With PET-OMAD-S (machine-learned potential), we obtain for SbTeS [#12] (remark: doubtful: it relaxed to a cell whose proportions differ from the given one's by over 8%) a K$_0$ of 27 GPa.